DFT results

the gas-phase reaction SiMe3(NHEt) → SiMe3(NH2) + C2H4 was studied in r2SCAN-D4//PBE0-D3(BJ) (remark: not checked against measurements), where its ΔH_298K for the reaction equals 69.6 kJ mol⁻¹.

Within r2SCAN-D4//PBE0-D3(BJ), the gas-phase reaction TaCl4(NMe2) → TaHCl4 + MeN=CH2 (remark: not checked against measurements) is found to have a ΔH_298K for the reaction of 212.4 kJ mol⁻¹.